* Ca2MgAg4Al3 [P-4m2], titanium incorporated on the calcium sublattice, dopant: Ti, 25%: DFT (PBEsol) (remark: doubtful: the result may have an error that comes from the set-up or the analysis) mean distance between the dopant and its 16 nearest neighbours 3.254 Å